Calculated properties

Within r2SCAN, an isolated sheet of S1 Se3 Ti2 is found to have an E_vac − E_VBM of 6.6 eV.
Ta2CN (space group Pmmn) was studied in revTPSS (remark: doubtful: it includes the strain energy of another functional's geometry), where its configurational energy (Pmmm ordering taken as zero) equals 11.27 meV per atom.
Within r2SCAN, Ba1 Mn2 O6 Sr2 (space group #139) is found to have a highest spin magnetic moment among all atomic sites of 3.630 Bohr magnetons.
Within PBE, YScSi2O7 (space group C2) (+1.5% biaxial strain in the (001) plane, other dimensions held) is found to have an average electron effective mass of 2.20 m_0.